Simulation summary

monoclinic Al<sub>4</sub>SbPAs<sub>2</sub> in Pm, no. 6 | DFT (PBEsol) | formation enthalpy: -0.36 eV atom⁻¹
rhombohedral AlSc<sub>3</sub>N<sub>4</sub> in R-3m, no. 166 | DFT (PBEsol) | formation enthalpy: -1.84 eV atom⁻¹
orthorhombic Co<sub>2</sub>WZr<sub>3</sub>Si<sub>3</sub> in Amm2, no. 38 | rSCAN | electronic density of states near the Fermi level (within about 0.4 eV): 0.525 states/eV per atom
rhombohedral Bi<sub>3</sub>V<sub>6</sub>Sb in R3m, no. 160 | DFT (r2SCAN) | electronic density of states near the Fermi level (within about 0.4 eV): 0.827 states/eV per atom | enthalpy of mixing ΔH<sub>mix</sub> from the R-3m end members V<sub>3</sub>Sb<sub>2</sub> and V<sub>3</sub>Bi<sub>2</sub>: 16.59 meV per atom
rhombohedral MoSTe in R3m, no. 160, two-dimensional crystal, 2 monolayers | HSE06@PBE (remark: doubtful) | ionisation energy: 3.56 eV
monoclinic ZrHfGe<sub>2</sub>O<sub>8</sub> in Pm, no. 6 | DFT (PBEsol) | hole effective mass (harmonic mean over directions): 2.165 m₀
GeSi5N8 in I-4, neutral N vacancy (next to 3 Si), 28-atom cell | DFT (PBEsol) | average displacement of first-nearest-neighbor atoms away from the defect site: -0.059 angstrom | maximum change in position of a host atom: 0.194 angstrom
tetragonal Hf<sub>3</sub>Ge<sub>2</sub> in P4/mbm, no. 127, As<sub>Ge</sub>, 1 of 12 replaced | PET-OMat-S (machine-learned potential) | substitution energy: -0.49 eV
(11-20)-oriented trigonal Pd<sub>2</sub>Ir<sub>2</sub>GeSi surface in P3m1, no. 156, 4.1 Å thin film | DFT (PBE) | surface energy: 1.56 J/m2
trigonal Ge<sub>3</sub>Si in P3m1, no. 156 | DFT (PBE) | a: 4.008 angstrom | unit-cell edge length c: 19.81 angstrom
tetragonal Sn<sub>4</sub>RuMg in I4/mcm, no. 140, V<sub>Mg</sub><sup>0</sup>, simulation box of 24 atoms | DFT (PBE) (remark: doubtful) | electronic density of states near the Fermi level (within about 0.4 eV): 0.293 states/eV per atom
orthorhombic RuFe<sub>2</sub>Mn<sub>3</sub>As<sub>3</sub> in Amm2, no. 38 | DFT (PBE) | calculated band gap E<sub>g</sub>: 0.00 eV
monoclinic PbGeS<sub>3</sub> in P2<sub>1</sub>/c, no. 14 | rev-vdW-DF2 | mean interlayer spacing ⟨d⟩: 6.981 angstrom
tetragonal Pd<sub>2</sub>LaSb<sub>2</sub> in P4/nmm, no. 129, V<sub>Sb</sub><sup>0</sup> (4-fold site), 30-atom supercell, elemental reference states | DFT (r2SCAN) (remark: doubtful: it includes the strain energy of another functional's geometry) | defect formation energy: 0.77 eV
Sb<sub>4</sub>SeTe<sub>5</sub>, V<sub>Te</sub><sup>0</sup> (site 1 of 3) in a sheet, 20-atom supercell, elemental reference states | r2SCAN+D4 (remark: doubtful: it includes the strain energy of another functional's geometry) | defect formation energy: 1.63 eV
rhombohedral Ga<sub>2</sub>Cr<sub>3</sub>Nb<sub>3</sub> in R32, no. 155 | PET-OMat-S (machine-learned potential) | average volume per atom: 14.9 Å³ per atom